Formula, Symmetry, Functional, Energy of the nonpolar reference structure relative to the polar phase [meV atom⁻¹]
Ba2LaInTe5, Cmc2_1, r2SCAN+rVV10, 132
BaO3, Aea2, r2SCAN, 745
IrAsP, P21, r2SCAN, 576